Simulation summary

[Cu(C3H6NO3)(H2O)4]⁺(aq), octahedral, doublet, ligand bound by 1 amine N and 1 carboxyl O, protonated at alcohol O; ligand, in any protonation state: L-serinate; B3LYP-D4/C-PCM with 12 explicit outer waters; mean Cu–N_amine distance: 2.002 Å; mean length of the Cu–O bonds to the ligand's carboxyl donors: 2.009 Å; mean bond length ⟨Cu–O_w⟩: 2.256 Å; number of hydrogen bonds accepted from the solute by outer-shell water molecules: 10; no. of H-bonds accepted from outer H₂O: 6
[Cu(C2H4NO2)2]− in water, T-shaped, singlet, ligand bound by 2 amine N and 1 carboxyl O; ligand, in any protonation state: glycinate; B3LYP-D4/C-PCM with 12 explicit outer waters; mean Cu–N_amine distance: 1.964 Å; mean length of the Cu–O bonds to the ligand's carboxyl donors: 2.341 Å; number of hydrogen bonds accepted from the solute by outer-shell water molecules: 3; no. of H-bonds accepted from outer H₂O: 8